Computed values

* orthorhombic AgAlB<sub>4</sub> (Immm): SevenNet-l3i5 (machine-learned potential) formation enthalpy 0.34 eV per atom
* LaAuAs (I41md): r2SCAN formation enthalpy -1.11 eV per atom
* orthorhombic Al<sub>3</sub>Ir<sub>2</sub>Rh (Cmmm): PET-OMat-S (machine-learned potential) formation enthalpy -1.00 eV per atom
* tetragonal AgAl<sub>2</sub>NaS<sub>4</sub> (I-4): HSE06 formation enthalpy -1.13 eV per atom
* orthorhombic AgAu (Pmmn): HSE06 formation enthalpy -0.05 eV per atom [expt.: Ag0.5Au0.5 (alloy, Fm-3m): formation enthalpy -0.95 kcal/mol (solid solution)]
* cubic IrMgTiZn (F-43m): PBEsol formation enthalpy -0.43 eV per atom
* hexagonal GaNi<sub>2</sub>Zn (P6<sub>3</sub>/mmc): SCAN (remark: doubtful: it includes the strain energy of another functional's geometry) formation enthalpy -0.22 eV per atom
* tetragonal FeSiY (P4/nmm): mBEEF formation enthalpy -0.55 eV per atom
* tetragonal As<sub>2</sub>K<sub>2</sub>MgZn (P-4m2): MS2 formation enthalpy -0.58 eV per atom
* SnGeO4 (Pnc2): r2SCAN formation enthalpy -1.78 eV per atom
* orthorhombic ordered Zn<sub>0.25</sub>Cd<sub>0.75</sub>Te (Pmm2): AM05 formation enthalpy -0.32 eV per atom
* monoclinic AlCuHg<sub>2</sub>S<sub>3</sub>Se (Cm): HSE06 formation enthalpy -0.57 eV per atom